PdAs2O6(10-10) (P-31m), terminated by 2 O over As, from the bulk band edges by DFT-HSE06 → electron affinity 7.06 eV
Sr3NF3 (Pm-3m), (210) surface, ending in SrF2 over Sr2NF, from the bulk band edges by DFT-r2SCAN → electron affinity 0.88 eV
MgZnSeS (R3m), (10-14) surface, ending in Mg over SeS, from the bulk band edges by DFT-r2SCAN → electron affinity 3.12 eV
Mg2CdZn2Se5(010) (Imm2), terminated by ZnSe over CdSe, from the bulk band edges by r2SCAN+rVV10 → electron affinity 4.17 eV
Sr3Sc2O6(101) (I4/mmm), terminated by ScO over O, from the bulk band edges by DFT-HSE06 → electron affinity 1.05 eV
normal spinel MgIn2O4(110), terminated by half a layer of InO2 over MgInO2, from the bulk band edges by DFT-r2SCAN → electron affinity 4.37 eV
La3YO6 (Ia-3), (111) surface, ending in 3 O over 3 O and 3 O, from the bulk band edges by DFT-HSE06 → electron affinity 1.41 eV
LaZr2F11(100) (Ibam), terminated by 2 F over ZrF, from the bulk band edges by DFT-r2SCAN → electron affinity 3.61 eV
Ba2FeO3F(001) (P4/nmm), terminated by F over Ba, from the bulk band edges by DFT-HSE06 → electron affinity 0.61 eV
Sb2S3(001) (C2/m), terminated by S over Sb, from the bulk band edges by DFT-HSE06 → electron affinity 4.53 eV
tetragonal KBH4(001), terminated by 2 H over KB, from the bulk band edges by DFT-HSE06 → electron affinity 0.19 eV
Cu2SiSe2S(310) (Cmc21), terminated by Se (out of SiSe2S) over Cu, SiSeS (out of SiSe2S) and Cu, from the bulk band edges by DFT-HSE06 → electron affinity 3.78 eV